We ran HSE06+D3 on MgGa2Te2S2 [R-3m] and found that its net moment is 0.00 μB per atom.
We ran r2SCAN+U on Ba₃Fe₂O₆ [I4/mmm] and found that its net moment is 0.00 μB per atom.
We ran r2SCAN+rVV10 on Zn4TeS3 [Pmn21] and found that its net moment is 0.00 μB per atom.
We ran r2SCAN on HfSi2 [Fddd] and found that its net moment is 0.00 μB per atom.
We ran r2SCAN+rVV10 on CoPb₁₅Te₂₄ [P1] and found that its net moment is 0.00 μB per atom.
We ran HSE06 on La₂O₉Sn₃ [P6₃/mmc] and found that its net moment is 0.00 μB per atom.
When RhSbSe [P2₁3] is calculated with r2SCAN, the net moment is 0.00 μB per atom.
When LaAlTeO6 [P312] is calculated with r2SCAN, the net moment is 0.00 μB per atom.
We ran r2SCAN on AlCo₆Mn₅ [P3̄m1] (remark: the magnetic order is undecided) and found that its net moment is 1.67 μB per atom.
When LiGaS2 [Pna21] is calculated with r2SCAN, the net moment is 0.00 μB per atom.
We ran r2SCANh on Ba2CdTe3 [Pnma] and found that its net moment is 0.00 μB per atom.
When HfMo₈O₃₂Zr₇ [I4̄2m] is calculated with r2SCAN+U, the net moment is 0.33 μB per atom.
When Ca₂InPd₂ [C2/c] is calculated with r2SCAN, the net moment is 0.00 μB per atom.
We ran HSE06 on O₃SiSn [P2/c] and found that its net moment is 0.00 μB per atom.
When C₃HfNb₂ [P3̄m1] is calculated with r2SCAN+rVV10, the net moment is 0.00 μB per atom.
When B₆Sc₂Ta [P6/mmm] is calculated with r2SCAN+rVV10, the net moment is 0.00 μB per atom.